Calculated properties

crystal, space group, case, functional, remark, formation enthalpy [eV per atom], experimental value
H1 Si3, "P3̄m1, trigonal", "sheet, 1-layer slab", WC, doubtful: it includes the strain energy of another functional's geometry, 0.03, -
Cs4SnTe2S2, Cmm2, -, PET-OMAD-S (machine-learned potential), -, -0.90, -
NaBiO₃ (sodium bismuth oxide), "R3̄c, rhombohedral", -, r2SCAN, -, -1.22, -
InGaSe₂ (indium gallium selenide), "P3̄m1, trigonal", "sheet, 1-layer slab", r2SCAN+D3(BJ), -, -0.59, -
Fe6 Ge2 Li1 Si2, "R3m, rhombohedral", -, PET-OMat-S (machine-learned potential), -, -0.23, -
Bi2Sb2Se3S3, -, sheet, PBE, -, -0.29, -
N4 O3 Si3 Y2, "P4̄2₁m, tetragonal", -, revPBE, doubtful: it includes the strain energy of another functional's geometry, -1.93, -
NaLiS₃ (sodium lithium sulfide), "Cmc2₁, orthorhombic", -, PBE, doubtful: it includes the strain energy of another functional's geometry, -0.68, -
C2 Si1 W1, "P3m1, trigonal", -, PET-OMat-S (machine-learned potential), -, 0.30, -
Ge5 Si3 Sn2, "R3m, rhombohedral", -, SevenNet-l3i5 (machine-learned potential), -, 0.05, -
Hf5Zr, P-6m2, -, r2SCAN, doubtful: it includes the strain energy of another functional's geometry, 0.01, -
3R-GaSe, -, "sheet, 1-layer slab", LDA, doubtful: it includes the strain energy of another functional's geometry, -0.50, -
tetragonal SnO, -, "sheet, 1-layer slab", LDA, -, -1.40, -
PtPdGe₂ (platinum palladium germanide), "P2₁/m, monoclinic", -, PET-OMat-S (machine-learned potential), -, -0.47, -
Al2 Ge1 Si1 Y2, "C2/m, monoclinic", -, rev-vdW-DF2, doubtful: it includes the strain energy of another functional's geometry, -0.69, -
Nb1 S3 Se1 W1, "P3m1, trigonal", -, r2SCAN, doubtful: it includes the strain energy of another functional's geometry, -0.98, -
S5 Te1 W3, "Cm, monoclinic", "sheet, 1-layer slab", PBE+D3(BJ), -, -0.70, -
Ba2SrZr2SnO9, Cmmm, -, TPSS, doubtful: it includes the strain energy of another functional's geometry, -3.02, -
pyrite-type PtP2, Pa-3, -, r2SCAN, -, -0.80, -
zincblende AlP, -, -, r2SCAN, doubtful: it includes the strain energy of another functional's geometry, -0.75, "formation enthalpy = -166.5 kJ/mol (single crystal, 298 K)"
S1 Se2 Te1 Ti2, "P3m1, trigonal", -, LDA, -, -1.03, -
In4Se3S, Pm-3m, -, PET-MAD-S 1.6 (machine-learned potential), -, -0.55, -
Ru₄AlGe₃ (ruthenium aluminum germanide), "Im3̄m, cubic", -, PET-OMAD-S (machine-learned potential), -, -0.44, -
MnSnO₃ (manganese tin oxide), "R3c, rhombohedral", -, PBEsol, not the ground state, -1.52, -
α-TiCl₃, "R3̄, rhombohedral", -, LDA, doubtful: it includes the strain energy of another functional's geometry, -1.82, "formation enthalpy = -172.5 kcal/mol, or -1.87 eV/atom (BiI3 type, 298 K)"
Ga1 In1 N1 Sb1, "P3m1, trigonal", -, PET-OMat-S (machine-learned potential), -, 0.12, -
Pb12S10TeSe, C2/m, -, PBE, -, -0.52, -
NbRu3Al2, P-3m1, -, PBE, -, -0.64, -
AlIn3AsSb3, Amm2, -, PBEsol, -, -0.09, -
Sc₂ZnS₄ (scandium zinc sulfide), "Fd3̄m, cubic", -, PET-OMAD-S (machine-learned potential), -, -1.64, -
InCu3O2, R-3m, -, PW91, doubtful: it includes the strain energy of another functional's geometry, -0.49, -
BiSbTe3, P2/m, -, r2SCAN+D3(BJ), -, -0.20, -